With r2SCAN on HSE06 geometries, we obtain for a vacancy–La defect pair (V_{O}–La_{Zr}) in baddeleyite (zirconia) (charge 0, spin 1/2, on the O site with 3 Zr at a mean 2.09 Å, about C1 symmetry, nucleus: O with 4 Zr at 2.16 to 2.31 Å, 5.65 Å from the atom with the most spin) (remark: in a test radical the isotropic part was over 25% off the all-electron value) a ¹⁷O Fermi contact term of -19.3 MHz and an A_dip(¹⁷O) (A∥ = A_iso + 2A_dip) of -1.98 MHz.
With PBEsol on HSE06 geometries, we obtain for a Cr-for-Mg substitution (Cr_{Mg}) in magnesium oxide (MgO) (charge +2, spin 1, about C2h symmetry, nucleus: O with 1 Cr at 1.98 Å and 5 Mg at 2.12 to 2.27 Å, 1.98 Å from the atom with the most spin, mean of 2 alike) a ¹⁷O Fermi contact term of 0.64 MHz, an A_dip(¹⁷O) (A∥ = A_iso + 2A_dip) of 2.88 MHz, a CQ(¹⁷O) of -3.02 MHz and an atomic spin population (Voronoi partitioning) of 0.044 electrons.
With r2SCAN on HSE06 geometries, we obtain for a vacancy–Zn defect pair (V_{O}–Zn_{Al}) in alpha-alumina in R-3c (charge 0, spin 1/2, about C1 symmetry, nucleus: O with 4 Al at 1.87 to 1.98 Å, 3.9 Å from the atom with the most spin) (remark: in a test radical the isotropic part was over 25% off the all-electron value) a ¹⁷O Fermi contact term of -24.9 MHz and an A_dip(¹⁷O) (A∥ = A_iso + 2A_dip) of -4.98 MHz.
With DD-PBE0 on HSE06 geometries, we obtain for Zr on Hf's site next to interstitial N in monoclinic HfO2 in P21/c (charge 0, spin 1/2, about C1 symmetry, nucleus: O with 1 N at 1.38 Å, 2 Hf at 2.16 to 2.22 Å and 1 Zr at 2.32 Å, 1.38 Å from the atom with the most spin) (remark: this charge is never the stable one) a ¹⁷O Fermi contact term of -19.4 MHz, an A_dip(¹⁷O) (A∥ = A_iso + 2A_dip) of -37.0 MHz, a CQ(¹⁷O) of -9.58 MHz and an atomic spin population (Voronoi partitioning) of 0.196 electrons.
Calculations on Al on Si's site next to N on O's site in HfSiO4 in I41/amd (charge +3, spin 1/2, about C1 symmetry, nucleus: O with 1 Si at 1.63 Å and 2 Hf at 2.11 to 2.33 Å, 2.85 Å from the atom with the most spin) with PBEsol on HSE06 geometries yield a ¹⁷O Fermi contact term of -4.26 MHz, an A_dip(¹⁷O) (A∥ = A_iso + 2A_dip) of -2.09 MHz, a CQ(¹⁷O) of -2.76 MHz and an atomic spin population (Voronoi partitioning) of 0.013 electrons.
Calculations on a Sc–La defect pair (Sc_{Hf}–La_{Zr}) in HZO (HfZrO4) in Pc (polar orthorhombic phase, Hf and Zr in alternate (001) planes, charge -1, spin 1/2, about C1 symmetry, nucleus: O with 1 Zr at 2.11 Å, 2 Hf at 2.13 to 2.25 Å and 1 La at 2.46 Å, 4.68 Å from the atom with the most spin) with PBEsol on HSE06 geometries (remark: this charge is never the stable one) yield a ¹⁷O Fermi contact term of -2.52 MHz, an A_dip(¹⁷O) (A∥ = A_iso + 2A_dip) of -4.23 MHz, a CQ(¹⁷O) of -1.34 MHz and an atomic spin population (Voronoi partitioning) of 0.026 electrons.
With DD-PBE0 on HSE06 geometries, we obtain for Ti on Ga's site next to interstitial O in β-Ga2O3 in C2/m (charge 0, spin 1/2, on the Ga site with 6 O at a mean 2.00 Å, about C1 symmetry, nucleus: O with 3 Ga at 1.84 to 1.93 Å, 2.24 Å from the atom with the most spin) (remark: this charge is never the stable one) a ¹⁷O Fermi contact term of -32.0 MHz, an A_dip(¹⁷O) (A∥ = A_iso + 2A_dip) of -16.0 MHz, a CQ(¹⁷O) of 5.24 MHz and an atomic spin population (Voronoi partitioning) of 0.087 electrons.